{"formula": "LaAgO2", "sg": "P63/mmc", "case": "(11-20) surface, ending in LaAgO2 over LaAgO2", "xc": "r²SCAN", "surface energy γ [J/m²]": 0.78}